DFT results

1. Cs2CdPbO4 (space group P1): r2SCAN meta-GGA volume 18.2 Å³/atom
2. Ba2Au3In4Ga (space group P-4m2), -1.5% biaxial strain in the (100) plane: optB86b-vdW density of states within about 0.2 eV of the Fermi level 0.544 states/eV per atom
3. SiH4 (space group C2/c): HSE06+D3(BJ) computed band gap 7.21 eV
4. La2PbI2 (space group R-3m), biaxially strained by +1% in the (001) plane: HLE17 computed smallest direct gap 0.632 eV
5. LaAlSe2 (space group Cm): GGA-PBEsol density 5.617 g/cm³, mean distance to the nearest neighbour 2.632 Å, lattice constant a 8.262 Å, lattice constant b 8.418 Å, lattice constant c 5.884 Å, β of the conventional cell 110.7 °
6. BaSrNH (space group Cm), biaxially strained by +1% in the (010) plane: r2SCAN meta-GGA volume 21.6 Å³/atom
7. CoPtAs (space group F-43m): HSEsol net moment 0.49 μB/atom
8. Hf2NbMo3 (space group R-3m), biaxially strained by -1% in the (0001) plane: GGA-PBEsol density of states within about 0.2 eV of the Fermi level 0.598 states/eV per atom, energy relative to the unstrained cell 4.018 meV/atom, mean in-plane stress, positive in tension -3.322 GPa
9. BaSrBi4O12 (space group C2/m): mBJ mean electron mass 0.65 m_e
10. SiCl3 (space group R-3), biaxially strained by -1.6% in the (0001) plane: PET-MAD-S 1.6+D3(BJ) (machine-learned potential) volume 27.8 Å³/atom
11. La2VAlO6 (space group P4/mmm): r2SCAN meta-GGA net moment 0.20 μB/atom
12. PdPtBi2O8 (space group P2/m), +0.5% biaxial strain in the (100) plane: GGA-PBEsol longest distance from O to its first shell of neighbours 2.387 Å, strain normal to the (100) plane -0.712 %
13. CsLiSe (space group Cmcm): HSE06 hybrid DFT energy of formation -1.15 eV/atom
14. Fe6Al2O (space group Fm-3m), magnetic moments in a 120° arrangement: DFT-LDA (remark: doubtful) energy relative to the parallel start 25.32 meV per Fe atom
15. Ba2HfOS3 (space group Immm): SevenNet-0+D3(BJ) (machine-learned potential) shear modulus (Hill average) 34.53 GPa, Young's modulus (Hill average) 89.94 GPa, Poisson's ratio (Hill average) 0.302, longitudinal speed of sound in a polycrystal 4.647 km/s, transverse speed of sound in a polycrystal 2.473 km/s, elastic Debye temperature 286.2 K
16. HfIr5Al4 (space group P4/mmm), under uniaxial strain of +2.25% in the [001] direction, other dimensions fixed: PET-OMat-S (machine-learned potential) energy relative to the unstrained cell 8.094 meV/atom, uniaxial stress, positive in tension 7.793 GPa
17. B4P2AsSb (space group P3m1): HSE12 computed smallest direct gap 1.967 eV, median energy of the optical transitions 6.612 eV
18. Ca5Cd4Al (space group P4/mmm): HSE06 hybrid DFT volume 28.2 Å³/atom
19. RbKPb2P2 (space group P3m1): PET-MAD-S 1.6 (machine-learned potential) lowest optical phonon at the zone centre (negative if imaginary) 35.56 cm⁻¹
20. Nb2Ti3Cu4 (space group P-3m1): GGA-PBEsol density of states within about 0.2 eV of the Fermi level 1.412 states/eV per atom, elastic constant C11 204.1 GPa, elastic constant C12 144.8 GPa, elastic constant C13 120.9 GPa, elastic constant C33 219.9 GPa, elastic constant C44 24.41 GPa
21. Co2NiAg3 (space group P3m1), +2% biaxial strain in the (0001) plane: OFR2 density of states within about 0.2 eV of the Fermi level 0.880 states/eV per atom, spin polarisation near the Fermi level -64.27 %, largest spin moment on one atom 1.874 μB
22. zinc-blende HgSe (space group F-43m), +3% shear strain between [001] and [110]: mBEEF energy relative to the unstrained cell 1.988 meV/atom, shear stress 0.720 GPa
23. Au2AlGaSSe3 (space group P1): GGA-PBEsol hole mass (harmonic mean over directions) 0.354 m_e, shear modulus (Hill average) 15.64 GPa, Young's modulus (Hill average) 39.90 GPa, Poisson's ratio (Hill average) 0.276, longitudinal speed of sound in a polycrystal 2.694 km/s
24. TiNi2Zn (space group P4/mmm): GGA-PBEsol elastic Debye temperature 378.3 K